We ran r2SCAN meta-GGA on a (100)-cut slab of Y2Ge3N4O3 (around 8 Å in thickness, indices relative to the ordered structure's axes, outermost N exchanged for Sb) and found that its conduction band minimum below the vacuum level is 3.91 eV.
When a (11-20)-oriented surface of La4Zn3Ga intermetallic [R-3m, #166] (10.4 Å thin film) is calculated with HISS, the near-Fermi-level density of states (DOS, window half-width ≈ 0.2 eV) is 0.689 states/eV per atom.
We ran PBEsol+DMFT on a neutral Co-on-Ge antisite in Ru3Co3Ge2Si4 [Amm2] (36-atom cell) and found that its largest screened d-shell local moment in the paramagnetic phase is 0.936 Bohr magnetons and its largest instantaneous d-shell magnetic moment is 1.583 Bohr magnetons.
We ran HSE06 hybrid DFT on ordered Sc0.625Ga0.375N [P2/m, #10] and found that its calculated largest spacing between adjacent energy levels near the Fermi level is 2.186 eV and its calculated HOMO-LUMO energy gap ΔEHL is 2.186 eV.
We ran HISS on neutral Sb on the Pd site (Sb(Pd)) (site 2 of 3) in strontium palladium antimonide (Sr3Pd4Sb4) [Pmmm, #47] (cell size N_atoms = 33) and found that its near-Fermi-level density of states (DOS, window half-width ≈ 0.4 eV) is 0.294 states/eV per atom.
When a (110)-oriented surface of Ru2NiAl2 intermetallic [I4mm, #107] (8.3 Å thin film) is calculated with DFT (PBEsol), the specific surface energy is 2.19 J/m2.
We ran DFT (PBEsol) on Al2GaAsSb2 [I-4m2, #119] and found that its transverse elastic wave velocity in the polycrystal is 2.671 km/s and its Debye temperature ΘD from the average sound velocity is 295.7 K.
When a Li atom occupying a Zn lattice site (Li(Zn)) in La3Zn2Ga intermetallic [P4/mmm, #123] (site fraction 1/8) is calculated with AM05, the near-Fermi-level density of states (DOS, window half-width ≈ 0.4 eV) is 0.939 states/eV per atom.
When a (001)-oriented Ti3CN2 surface [Cmcm, #63] (8.5 Å thin film) is calculated with DFT (PBEsol), the vacuum work function is 3.24 eV.
When a (100)-oriented surface of scandium tin oxide (Sc2SnO2) [I4/mmm, #139] (5.3 Å thin film) is calculated with DFT (PBEsol), the ⟨dNN⟩ is 2.185 Å, the distance between the top and bottom atomic planes of the slab is 3.795 Å and the closest atom–atom distance is 1.980 Å.
When the (0001) surface of Fe9PtPd2 [P-3m1] (6.4 Å film) is calculated with r2SCAN meta-GGA, the calculated Eg is 0.00 eV.
We ran optB86b-vdW on an In atom occupying an Al lattice site (In(Al)) in cobalt aluminum silicide (Co2Al2Si) [P-3m1, #164] (site fraction 1/12) (remark: doubtful: it includes the strain energy of another functional's geometry) and found that its substitution energy E_sub is 1.29 eV.
We ran PET-OMAD-S (machine-learned potential) on neutral Al on the Zn site (Al(Zn)) (next to 3 Al and 6 Mg) in MgZnAl intermetallic [P31m, #157] (27-atom supercell, referenced to the pure elements) and found that its energy of formation is 0.39 eV.
When Te2O3Cl2 [P-1, #2] is calculated with r2SCAN+D3(BJ), the average volume per atom is 20.0 Å³ per atom.
We ran r2SCAN meta-GGA on a B atom occupying a Si lattice site (B(Si)) (next to 4 Si) in GeSi2 [P2/m, #10] (dopant: B, 6.25%) and found that its calculated largest spacing between adjacent energy levels near the Fermi level is 0.618 eV and its calculated HOMO-LUMO energy gap ΔEHL is 0.000 eV.
When TaNb2Mo3 intermetallic [Cmmm, #65] is calculated with r2SCAN meta-GGA, the near-Fermi-level density of states (DOS, window half-width ≈ 0.2 eV) is 0.665 states/eV per atom.
We ran HSE06 hybrid DFT on the (010) surface of LiMgCl2Br [P21/m] (5.6 Å film) and found that its ionization potential (IP) is 7.90 eV.
When rubidium lutetium fluoride (Rb3LuF6) [C2/m, #12] is calculated with HSE06 hybrid DFT, the calculated largest spacing between adjacent energy levels near the Fermi level is 7.949 eV and the calculated HOMO-LUMO energy gap ΔEHL is 7.949 eV.
We ran HSE06 hybrid DFT on a (11-20)-oriented yttrium fluoroselenide surface [P6_3/mmc, #194] (3.9 Å thin film) and found that its conduction band minimum below the vacuum level is 4.68 eV.
We ran DFT (PBEsol) on a neutral vacancy on the Ga sublattice (V(Ga)) in Sc4RuInGa2 intermetallic [R-3m, #166] (cell size N_atoms = 32) and found that its near-Fermi-level density of states (DOS, window half-width ≈ 0.4 eV) is 0.522 states/eV per atom.
We ran MS0 on NiCu5Al2 [P4/mmm] and found that its near-Fermi-level density of states (DOS, window half-width ≈ 0.4 eV) is 0.365 states/eV per atom.
We ran r2SCAN meta-GGA on a Ni atom occupying an Ag lattice site (Ni(Ag)) in Ti3AgCu4 intermetallic [Pmm2, #25] (site fraction 1/4) and found that its a-axis length is 2.636 Å, its b is 8.897 Å, its unit-cell edge length c is 4.723 Å, its average nearest-neighbor distance at the 12-coordinate dopant site is 2.642 Å and its volume change per atom is -1.771 %.
We ran r2SCAN+D3(BJ) on a (010)-oriented surface of Ag5Sn intermetallic [Cmmm, #65] (18.1 Å thin film) (remark: doubtful: it includes the strain energy of another functional's geometry) and found that its specific surface energy is 1.45 J/m2.
When Co4Ni5Pt intermetallic [Amm2, #38] is calculated with r2SCAN meta-GGA, the net magnetic moment μ is 1.15 μB per atom.